DFT results

r²SCAN+rVV10 predicts that the band of the Si-O stretch of OH bonded to Hf and Si (one mode per cell) at the reacting site after the step O-H* + HfCl4 → O-HfCl3* + HCl on Q³ α-cristobalite SiO<sub>2</sub>(101) surface (4.9 SiOH nm⁻²) (cell area 1.6 nm²) (remark: not checked against measurements; the product may have lower forms; less sure, as it couples to atoms that were held) has an integrated IR absorption intensity per cell, polarised along the surface normal of 30 km/mol.